Simulation summary

Formula & Symmetry & Case & Functional & Remark & Surface formation energy [J m⁻²] \\
\hline
η-TiNi3 & P63/mmc, no. 194 & (0001) surface, film 6.2 angstroms in thickness & MEAM (force field) & - & 2.10 \\
cobalt diselenide (CoSe2) & C2/m, no. 12 & (001) surface, film 8.0 angstroms in thickness & HSE03 & doubtful: it includes the strain energy of another functional's geometry & 0.77 \\
Ti6Bi2N & P-3m1, no. 164 & (0001) surface, film 14.4 angstroms in thickness & HSE & doubtful: it includes the strain energy of another functional's geometry & 1.61 \\
Sc3Ir2Co & P-3m1, no. 164 & (10-10) surface, film 7.7 angstroms in thickness & HSE & doubtful: it includes the strain energy of another functional's geometry & 2.17 \\
VW3 & Fm-3m, no. 225 & (110) surface, film 8.8 angstroms in thickness & WC & doubtful: it includes the strain energy of another functional's geometry & 3.45 \\
LiBaGaP2 & C2/m, no. 12 & (110) surface, film 7.6 angstroms in thickness & HISS+SOC & doubtful: it includes the strain energy of another functional's geometry & 0.93 \\
K2HOBr & P21/m & (100) surface, 12.6 Å film & SCAN & doubtful: it includes the strain energy of another functional's geometry & 0.23 \\
Cs2CeI6 & Fm-3m, no. 225 & (111) surface, film 20.3 angstroms in thickness & HSEsol & doubtful: it includes the strain energy of another functional's geometry & 0.05 \\
SrFe2NAs & Cmcm, no. 63 & (100) surface, film 3.9 angstroms in thickness & PET-OMat-S (machine-learned potential) & - & 1.04 \\
Ag3Cu2Al3 & P3m1, no. 156 & (11-20) surface, film 7.1 angstroms in thickness & LDA & doubtful: it includes the strain energy of another functional's geometry & 1.36 \\
Ta3Mo5 & I4mm & (100) surface, 4.5 Å film & GGA-PBEsol & - & 3.02 \\
CdCo2F6 & P-31m, no. 162 & (10-10) surface, film 17.9 angstroms in thickness & HSEsol & doubtful: it includes the strain energy of another functional's geometry & 0.81 \\
La3Cu2Sn2 & Immm, no. 71 & (100) surface, film 8.8 angstroms in thickness & r²SCAN+D3(BJ)-ATM & doubtful: it includes the strain energy of another functional's geometry & 1.20 \\
Mn2Fe & C2/c, no. 15 & (001) surface, film 9.8 angstroms in thickness & MACE-MPA-0 (machine-learned potential) & - & 2.73 \\
Sc4TiIr5 & P4/mmm, no. 123 & (110) surface, film 6.5 angstroms in thickness & HSE & doubtful: it includes the strain energy of another functional's geometry & 2.15 \\
ZrCr6Ge6 & P6/mmm, no. 191 & (10-11) surface, film 7.6 angstroms in thickness & r²SCAN & doubtful & 1.30 \\